- PtAl in P213, Al on Pt's site paired with one Pt vacancy: r²SCAN (remark: this method missed its lab check on diffusion in compounds) migration barrier 2.52 eV, activation energy of diffusion, formation plus migration (stoichiometric crystal at 300 °C) 6.40 eV
- gaseous YH2(NH2), name: amidodihydridoyttrium: ωB97M-V//ωB97X-D3(BJ) Y 5s share of the extra electron's orbital in the relaxed anion 32 %, Y 4d share of the extra electron's orbital in the relaxed anion 22 %, H 1s share of the extra electron's orbital in the relaxed anion 5 %, share of the extra electron's orbital in the relaxed anion that lies outside the free atoms' occupied shells 39 %, root-mean-square radius of the extra electron's orbital in the relaxed anion 2.7 Å
- amorphous In-Ga-Zn oxide (In:Ga:Zn = 1:3:2), In atom (bonded to 5 O at 2.06 to 2.55 Å), defect-free, quenched sample 3: r²SCAN with semicore states (remark: such values missed their lab check, which had only other elements; a learned potential made the glass; the sign means little, as η is near 1) quadrupole coupling C_Q of ¹¹⁵In 274 MHz
- Br⁻ production by DEA to gas-phase GaH2Br with GaH2 as the neutral fragment: ωB97M-V//ωB97X-D3(BJ) (remark: not checked against measurements) thermochemical threshold energy at 0 K 0.66 eV
- gas-phase reaction SiMe3(NC4H8) + H2O → SiMe2(NC4H8)(OH) + CH4, NC4H8: pyrrolidino: transition-state theory on r²SCAN-D4//PBE0-D3(BJ) (remark: not checked against measurements; the barrier from the reactants' complex may be much higher) log10 of the rate per molecule in s⁻¹ under 100 Pa of the co-reactant (200 °C) -16.8, log10 of the rate per molecule in s⁻¹ under 100 Pa of the co-reactant (300 °C) -13.6, log10 of the rate per molecule in s⁻¹ under 100 Pa of the co-reactant (400 °C) -11.2
- CH3–TiSi2(131) adsorption system (Strukturbericht C54 substrate, Si/Ti termination, Miller indices in the a < b < c setting): optB88-vdW//rev-vdW-DF2 (remark: the same calculation in rev-vdW-DF2 missed its lab check) adsorption energy (negative if bound) -2.30 eV, formation energy (against CH4(g) and H2(g)) 0.11 eV
- a-Si3N4 surface bearing 4.3 NH2 groups and 4.3 NH groups per nm², reaction RuO4 → RuO4* (in which the surface's Si-N bond parts) at a full inhibitor layer of butyltrihydroxysilane (bound by Si(nBu)(OH)3 + NH2* → SiC4H11O3* + NH3; 3.4 per nm²), less one molecule per cell,, 1.16 nm² cell: optB88-vdW//r²SCAN+rVV10 (remark: not checked against measurements; a structure isn't fully relaxed; from a constrained structure, not a true saddle; its edge-sharing tetrahedra may be unusually reactive; one patch of a glass that a learned potential made; other bonds change too; the reference layer relaxed to a lower form; the slab has a lower form) transition-state energy (relative to the separated reactants) 3.60 eV, activation barrier (from the adsorbed state) 4.55 eV, shift of the transition-state energy by the inhibitor (inhibited less uninhibited surface, each at its best site) 3.41 eV
- amorphous indium-zinc oxide (1:3 In:Zn), O atom (bonded to 1 In and 3 Zn; 2.63 Å from the defect) at an O vacancy holding two H (charge 0; as two H on metals; the missing O was bonded to 3 In and 1 Zn; nearest metals In at 2.1 Å, Zn at 2.1 Å, In at 2.2 Å, In at 2.6 Å and Zn at 2.9 Å): r²SCAN (remark: not checked against measurements; a learned potential made the glass; with the core hole its sign may differ) initial-state O 1s binding-energy shift (relative to its element's mean in the defect-free film) 0.03 eV, initial-state O 1s binding-energy shift (relative to the same atom without the defect) 0.05 eV
- non-crystalline In–Ga–Zn oxide with [In]:[Ga]:[Zn] = 3:1:1, O atom (neighbours In at 2.07 Å (which has 3 O), Zn at 2.09 Å (4 O), In at 2.12 Å (5 O), In at 2.23 Å (6 O); 3.03 Å from the defect) at an O vacancy (charge +1; the missing O was bonded to 2 In and 1 Zn; nearest metals In at 1.5 Å, In at 2.5 Å, Zn at 2.7 Å, Ga at 3.2 Å and In at 3.5 Å): r²SCAN (remark: a learned potential made the glass; this form is never the stable one in HSE06) net s spin on the atom (in its PAW sphere) 0.006 electrons, net p spin on the atom (in its PAW sphere) 0.073 electrons
- RhAl (rhodium aluminide) in Pm-3m, No. 221, nitrogen displaced off-center from the aluminum lattice site: RPBE + defect scattering theory (remark: not checked against measurements) residual resistivity in the dilute limit 39.0 μΩ cm per at.%
- hydroxylated α-cristobalite SiO2(101) (single silanols, 4.9 OH/nm²), B atom (in BClHO; bonded to O and Cl, and to O of the surface) of the adsorbed product of the step O-BCl2* + H2O → O-BCl(OH)* + HCl (earlier: BCl3 binds at O-H and loses Cl as HCl), coverage 0.61 per nm²: r²SCAN ΔSCF on r²SCAN+rVV10 geometries (remark: not checked against measurements; the product may have lower forms) core-level B 1s binding-energy shift (relative to B bonded to 3 Cl in gaseous BCl3) -0.93 eV, initial-state part of the B 1s shift (relative to B bonded to 3 Cl in gaseous BCl3) -0.92 eV, final-state (screening) part of the B 1s shift (relative to B bonded to 3 Cl in gaseous BCl3) -0.01 eV
- second transition state in the aqueous oxidation of the Si-Si bond of SiH2(OH)-SiF3 (a cluster model of silicon) by H2O2, 3 further explicit waters, etchant at 1 mol/L, multistep oxidation; at this point: Si-O forms, Si-Si breaks, O-O breaks and H transfer: ωB97M-V/SMD//B3LYP-D4 Si-Si Wiberg bond order (bond to the leaving group) 0.67, intrinsic atomic orbital charge on the central Si 0.75 e, intrinsic atomic orbital charge on the leaving Si 1.74 e, Si-O Wiberg bond order (forming bond) 0.16